formula & space group & functional & remark & atomic volume [A^3/atom] \\
\hline
cadmium cobalt telluride (CdCoTe$_2$) & R3m & PBEsol & not the ground state & 27.5 \\